α-Al₂O₃ [R3̄c, rhombohedral], carbon-on-oxygen substitution (C_O), most favourable atomic arrangement for each defect charge by DFT-HSE06 (remark: not checked against measurements) => (1-/0) thermodynamic transition level above the valence band edge 3.76 eV, rate of change with pressure of E_T − E_V for the (0/-1) level 10 meV/GPa, pressure dependence of the (0/-1) level depth below E_C, d(E_C − E_T)/dP 41 meV/GPa
Cu native-oxide surrogate, Cu₂O(100) with 5.6 bridging OH per square nanometer, reaction [C2H5O]* + MoCl5 → Cl* + [C2H5O]MoCl4 at a full inhibitor layer of ethanol (bound by EtOH + OH* → C2H5O* + H2O; 5.6 per nm²), 10 Pa gas pressure, 1.43 nm² cell by transition-state theory on rev-vdW-DF2//r2SCAN+rVV10 (remark: not checked against measurements; from a constrained structure, not a true saddle; with estimated vibrations) => log10 of the reaction probability at 400 °C -6.1